Calculated properties

DFT-HSE06 predicts that CaIrO3-type Al2O3 [Cmcm] (at 6 GPa) has a distance from aluminum to the furthest atom in its first coordination sphere of 2.022 Å and a ΔV/V$_0$ of -2.631 %. Measurements on TiS2 (hexagonal, P-3m1) find a formation enthalpy of -407.1 kJ/mol, or -1.406 eV/atom (298 K). HSE06+D3(BJ) predicts that TiS2 [P63/mmc] (remark: doubtful: it includes the strain energy of another functional's geometry) has a formation energy per atom of -1.39 eV per atom. BEEF-vdW gives SrCu$_2$O$_3$ [Cmmm, #65] a formation energy per atom of -1.39 eV per atom. DFT-r2SCAN gives AgInSe$_2$ (AISe) [Imma, #74] a N(E) within ~0.4 eV of E$_F$ of 0.248 states/eV per atom and an energy per atom referenced to the R$\bar{3}$m atomic arrangement of 28.07 meV atom⁻¹. PET-MAD-S 1.6 (machine-learned potential) predicts that Na$_2$CdSiS$_4$ [I$\bar{4}$2m, #121] has a mean atomic volume of 24.2 Å³/atom. DFT-PBEsol predicts that Hf$_3$VCo$_2$Ge$_3$ [Amm2, #38] has a compression modulus of 178 GPa. r2SCAN+rVV10 gives FeSiO$_3$ (iron(II) metasilicate) [Pmma, #51] a magnetic moment of 0.80 μB per atom. DFT-PBEsol predicts that MgCrF6 [R-3] has a N(E) within ~0.2 eV of E$_F$ of 0.869 states/eV per atom, a spin polarization near E$_F$ of 100 % and a maximum local spin moment of 1.906 μB.